crystal; symmetry; functional; remark; result
Zr2W3Mn; P63/mmc; r2SCAN; -; net spin moment 0.00 μB per atom
ScTa2CoOs4B2; P4/mbm; r2SCAN; -; bulk modulus 286 GPa
Zn3NiTe5; P3; r²SCAN+rVV10; the magnetic order is undecided; "maximum local magnetic moment 0.40 μ_B; magnetization 0.01 T; abs((N_↑ − N_↓)/(N_↑ + N_↓)) at EF 12 %; energy of the lowest non-ferromagnetic order relative to the ferromagnetic state 0.0 meV per magnetic atom"
AlGeSe; R-3m; HSE06; -; "calculated minimum direct band gap 1.41 eV; calculated band gap including spin-orbit coupling 1.20 eV"